{"formula": "RbLiF2", "sg": "C2/c", "case": "(110) surface, ending in LiF over RbF, from the bulk band edges", "xc": "HSE06", "electron affinity (EA) [eV]": 0.2}
{"formula": "AgGaTeSe", "sg": "I212121", "case": "(110) surface, ending in Se over AgGa, from the bulk band edges", "xc": "HSE06", "electron affinity (EA) [eV]": 4.5}
{"formula": "trigonal Ba3P6O6N8 (0001)", "sg": "P-3, no. 147", "case": "outermost layer a half-occupied layer of Ba, subsurface Ba and 3 O, from the bulk band edges", "xc": "HSE06", "electron affinity (EA) [eV]": -2.2}
{"formula": "Ba2InO3F", "sg": "P4/nmm", "case": "(100) surface, ending in Ba2InO3F over Ba2InO3F, from the bulk band edges", "xc": "HSE06", "electron affinity (EA) [eV]": 0.7}
{"formula": "tetragonal Rb2Cu2TiS4 (100)", "sg": "P4_2/mcm, no. 132", "case": "outermost layer a half-occupied layer of Cu, subsurface Rb, from the bulk band edges", "xc": "r²SCAN", "electron affinity (EA) [eV]": 1.9}
{"formula": "C16H14CaN2O4", "sg": "C2/c", "case": "(010) surface, ending in 2 O over 2 H and 2 H, from the bulk band edges", "xc": "r2SCAN+rVV10", "electron affinity (EA) [eV]": 3.6}
{"formula": "RbBiSiS4", "sg": "P21/c", "case": "(010) surface, ending in half a plane of S over half a plane of S and S, from the bulk band edges", "xc": "HSE06", "electron affinity (EA) [eV]": 3.8}
{"formula": "monoclinic PdPt2F9 (11-2)", "sg": "C2, no. 5", "case": "outermost layer PtF2, subsurface F, from the bulk band edges", "xc": "r²SCAN", "electron affinity (EA) [eV]": 7.3}
{"formula": "monoclinic Zn2Ge2AsP3 (11-1)", "sg": "C2, no. 5", "case": "outermost layer ZnGeAsP, subsurface ZnGeP2, from the bulk band edges", "xc": "HSE06", "electron affinity (EA) [eV]": 3.7}
{"formula": "orthorhombic SrNb8O14 (110)", "sg": "Pbam, no. 55", "case": "outermost layer a half-occupied layer of Sr2O2, subsurface Nb, from the bulk band edges", "xc": "HSE06", "electron affinity (EA) [eV]": 3.3}
{"formula": "tetragonal CuMg2AlSe4 (110)", "sg": "I-42m, no. 121", "case": "outermost layer CuAlSe2, subsurface Mg2Se2, from the bulk band edges", "xc": "r²SCAN", "electron affinity (EA) [eV]": 3.7}
{"formula": "monoclinic NaCrSi2O6 (100)", "sg": "C2/c, no. 15", "case": "outermost layer a half-occupied layer of NaCr, subsurface O, from the bulk band edges", "xc": "r2SCAN+U", "electron affinity (EA) [eV]": 1.0}
{"formula": "orthorhombic Ag2SnTe2Se (110)", "sg": "Cmc2_1, no. 36", "case": "outermost layer SnTeSe, subsurface Ag, from the bulk band edges", "xc": "r2SCAN+rVV10", "electron affinity (EA) [eV]": 5.0}
{"formula": "Cs2AgCl3", "sg": "Pnma", "case": "(100) surface, ending in Cs over Cl, from the bulk band edges", "xc": "r2SCAN+rVV10", "electron affinity (EA) [eV]": 1.5}
{"formula": "pyroxmangite (MnSiO3)", "sg": "P-1", "case": "(01-1) surface, ending in O (out of MnSiO4) over Mn, O, MnSiO3 (out of MnSiO4), O, MnSi, MnO2, 2 O, MnSi2O2, O, MnO3 and MnSi2, from the bulk band edges", "xc": "HSE06", "electron affinity (EA) [eV]": 2.6}
{"formula": "rhombohedral NaErSe2 (0001)", "sg": "R-3m, no. 166", "case": "outermost layer a half-occupied layer of Na, subsurface Se, from the bulk band edges", "xc": "r²SCAN", "remark": "4f levels left out", "electron affinity (EA) [eV]": 0.9}